RPBE gives a single Mo adatom on Al(111) with Ti in a quarter of its top layer (remark: not checked against measurements; the added element's arrangement is assumed) a lowest hopping diffusion barrier of 0.752 eV.

r2SCAN+rVV10//rev-vdW-DF2 predicts that adsorbed [Al(CH3CH(CH2)CH3)2(acac)] on the aluminum/ruthenium-terminated (110) surface of RuAl (acac: acetylacetonate) (remark: the same calculation in rev-vdW-DF2 missed its lab check; the slab's lower magnetic state isn't used) has a binding energy to the surface (negative if bound) of -2.91 eV and a formation energy relative to Al(s), CH4(g), H2O(g) and H2(g) of 6.85 eV.

r2SCAN on HSE06 geometries gives the silicon–oxygen complex (Si_Hf–O_i) in HfO4Zr in Pc (polar orthorhombic phase, Hf and Zr in alternate (001) planes, charge -1, spin 1/2, about C1 symmetry, nucleus: Zr with 8 O at 2.10 to 2.39 Å, 2.14 Å from the atom with the most spin) (remark: this charge is never the stable one; the isotropic part is numerically unsure by about 3 MHz; the isotropic part lacks core polarization; in a test radical the isotropic part was over 25% off the all-electron value) a ⁹¹Zr Fermi contact term A_iso of 10.8 MHz.

HISS gives a Ge dangling bond (backed by three Ge) near the interface of GeO2 on Ge(001) (0.9 Å into the Ge from interface 1, total charge 0, reaction: among the atoms of Ge• + NH3, a step that breaks Ge-Ge and N-H and forms Ge-H and Ge-N) (remark: one path at one site in one model; a more direct path may be much lower; an end point may not be fully relaxed; may include a change elsewhere in the stack; more than one step, with one saddle converged; not checked against measurements) an apparent activation energy relative to the separated neutral dangling bond and gas-phase NH3 of 2.04 eV.

HSE06//r2SCAN+rVV10 gives amorphous Si2N2O with 1.7 NH2, 3.4 OH and 3.4 NH per nm², after adsorbing 0.8 HF per nm² (1.18 nm² cell) (remark: a rebuilt layer, which a real surface needn't reach; one patch of a glass that a learned potential made; the starting surface has a lower form) a valence band maximum of the slab's upper half relative to vacuum of -6.74 eV and a LUMO level of the upper half of the slab relative to vacuum of -1.12 eV.

r2SCAN ΔSCF on r2SCAN+rVV10 geometries predicts that a C atom (bonded to 2 O and C) of intact adsorbed acetic acid on hydroxyl-covered monoclinic HfO2(001) with a bridging OH density of 7.6 × 10¹⁴ cm⁻² (adsorbed at an areal density of 0.95/nm²) (remark: its lab check passed, but had no case like this; at best metastable, as a reacted form is lower; less sure, as electrons probably drifted into a level that the hole pulls down) has a C 1s core ionization energy (relative to the vacuum level of the surface with no adsorbate, calibrated using one experimental peak) of 294.62 eV.

rev-vdW-DF2 gives ZnBr2 (CdI2 type) on HfSe2 as a parallel bilayer in the eclipsed AbC AbC stacking (sites labeled bottom to top, uppercase for anions and lowercase for cations, strained to the same lattice parameter) (remark: not checked against measurements; sensitive to the choice of valence shells) an interlayer gap Δz between the interfacial atomic planes of 3.143 angstrom.

harmonic transition-state theory on RPBE//rev-vdW-DF2 gives the reaction Rh(EtCp)* + O* → Rh* + cyclo[C(CH2CH3)(O)CHCHCHCH]* on Rh(211) (remark: an adsorbate's ring lies on the surface, and has nearly left its metal; the saddle is only one stage's, and another may be higher; DFT didn't follow the whole path) a log10 of the forward rate constant in s⁻¹ at 200 °C, per site at unit coverages of -10.8, a log10 of the forward rate constant in s⁻¹ at 300 °C, per site at unit coverages of -6.8 and a log10 of the forward rate constant in s⁻¹ at 400 °C, per site at unit coverages of -3.9.